First-principles data

compound	system	theory	remark	result
H2O2/NH3 oxidation of the Ge-Ge bond in Ge(GeH3)2(OH)-GeH3, a cluster model of germanium, in water	3 additional explicit water molecules, 1 M preassociated etchant, stepwise oxidation	ωB97M-V/C-PCM//B3LYP-D4	this method missed its lab check; the change with temperature is unreliable; ωB97M-V's barriers for Ge and SiGe are far above those from measured etch rates	log10 of the Eyring rate per bond in s⁻¹ (80 °C, 1 mol/L of preassociated etchant) -5.1
the aqueous cleavage of the Si-O bond of Si(OH)3-OAl(OH)2(H2O) (a cluster model of a silicate of Al) by HF with H3O⁺	3 further explicit waters, etchant at 1 mol/L, its parts already together, associative path	LC-ωPBE-D3(BJ)/SMD//B3LYP-D4	this method missed its lab check; the metal has fewer neighbors than in many solids, so may react far more easily than its film; the metal may hold too few waters; forms with a further bridge, which can be much lower, were left out	log10 of the Eyring rate per bond in s⁻¹ (25 °C, 1 mol/L of preassociated etchant) 3.2
the aqueous cleavage of the Si-C bond of Si(OH)3-CH3 (a cluster model of a low-k organosilicate) by F⁻	1 further explicit water, etchant at 1 mol/L, associative path	PBE0-D3(BJ)/SMD//B3LYP-D4	this method missed its lab check; the change with temperature is unreliable; B3LYP-D4 and ωB97M-V disagree, so the saddle may be misplaced; with so few waters the barrier may be far off	log10 of the Eyring rate per bond in s⁻¹ (80 °C, 1 mol/L of etchant) -7.8
aqueous cleavage of the Si-O bond of SiF-O at a corner of the prism Si6O9, on the edge between its two triangles, whose other corners bear H (a cluster model of SiO2) by HF2⁻	microsolvated by 3 extra waters, 1 mol/L etchant, associative route	ωB97M-V/C-PCM//B3LYP-D4	this method missed its lab check; the change with temperature is unreliable	log10 of the Eyring rate per bond in s⁻¹ (80 °C, 1 mol/L of etchant) 5.2
H3O⁺-promoted hydrolysis of the Si–N bond of the Si3N4 model cluster Si(OH)3-NHSiH3 in water	microsolvated by 2 extra waters, 1 mol/L etchant, associative route	LC-ωPBE-D3(BJ)/SMD//B3LYP-D4	this method missed its lab check; the change with temperature is unreliable; ωB97M-V's Si-N barriers are far below those from measured etch rates	log10 of the Eyring rate per bond in s⁻¹ (80 °C, 1 mol/L of etchant) 5.8; log10 of the Eyring rate per bond in s⁻¹ (160 °C, 1 mol/L of etchant) 5.4
HF-induced splitting of Zn(OH)(H2O)2-TeH (ZnTe model cluster) at its Zn–Te bond under aqueous conditions	3 added explicit waters, c(etchant) = 1 mol/L, via initial addition of the new group to the metal	ωB97M-V/C-PCM//B3LYP-D4	this method missed its lab check; the change with temperature is unreliable; a structure keeps a stray imaginary mode; the metal has fewer neighbors than in many solids, so may react far more easily than its film; the metal may hold too few waters; ωB97M-V's barriers on metals are below measured ones	log10 of the Eyring rate per bond in s⁻¹ (80 °C, 1 mol/L of etchant) 5.5
attack of aqueous H3PO4 that severs the Zn–O bond of Zn(OH)(H2O)2–OIn(OH)2(H2O) (a molecular model of indium, gallium, zinc or tin oxides such as IGZO or ITO)	3 added explicit waters, c(etchant) = 1 mol/L, via initial addition of the new group to the metal	ωB97M-V/C-PCM//B3LYP-D4	this method missed its lab check; the change with temperature is unreliable; a lower path may exist; the metal has fewer neighbors than in many solids, so may react far more easily than its film; the metal may hold too few waters; ωB97M-V's barriers on metals are below measured ones; forms with a further bridge, which can be much lower, were left out	log10 of the Eyring rate per bond in s⁻¹ (80 °C, 1 mol/L of etchant) 6.5; log10 of the Eyring rate per bond in s⁻¹ (160 °C, 1 mol/L of etchant) 7.6
aq. ClO⁻ oxidation of SiH2(OH)-GeH3 (Si-Ge bond, cluster model for SiGe)	concerted oxidation with 3 additional explicit waters, etchant concentration 1 mol L⁻¹	ωB97M-V/C-PCM//B3LYP-D4	this method missed its lab check; the change with temperature is unreliable; only the oxidant's O transfer was searched, and its Cl transfer may be much faster; ωB97M-V's barriers for Ge and SiGe are far above those from measured etch rates	log10 of the Eyring rate per bond in s⁻¹ (80 °C, 1 mol/L of etchant) 6.5
the aqueous oxidation of the Si-Sn bond of SiH2(OH)-SnH3 (a cluster model of SiGeSn) by H2O2	3 further explicit waters, etchant at 1 mol/L, multistep oxidation	ωB97M-V/SMD//B3LYP-D4	this method missed its lab check; the change with temperature is unreliable	log10 of the Eyring rate per bond in s⁻¹ (80 °C, 1 mol/L of etchant) 0.1
cleavage of the Si–O bond in Si(CH3)(OH)2-OSiH3, a molecular model of low-k organosilicate glass, by aqueous HF	microsolvated by 2 extra waters, 1 mol/L etchant, associative route	DLPNO-CCSD(T)/CBS//B3LYP-D4 plus ωB97M-V/SMD solvation	this method missed its lab check; the change with temperature is unreliable	log10 of the Eyring rate per bond in s⁻¹ (80 °C, 1 mol/L of etchant) -0.5
aqueous cleavage of the Si-C bond of Si(OH)F2-CH2SiH3 (a cluster model of SiC or SiCO) by F⁻ with NH4⁺	3 more waters included explicitly, 1 mol dm⁻³ etchant with its components already associated, proceeds associatively	ωB97M-V/C-PCM//B3LYP-D4	this method missed its lab check; the change with temperature is unreliable; B3LYP-D4 and ωB97M-V disagree, so the saddle may be misplaced	log10 of the Eyring rate per bond in s⁻¹ (80 °C, 1 mol/L of preassociated etchant) -9.0
NH3-mediated Si–N bond hydrolysis in Si(CH3)(OH)2–NHSiH3 (SiCN cluster model) in water	microsolvated by 3 extra waters, 1 mol/L etchant, associative route	ωB97M-V/C-PCM//B3LYP-D4	this method missed its lab check; the change with temperature is unreliable; ωB97M-V's Si-N barriers are far below those from measured etch rates	log10 of the Eyring rate per bond in s⁻¹ (80 °C, 1 mol/L of etchant) -1.6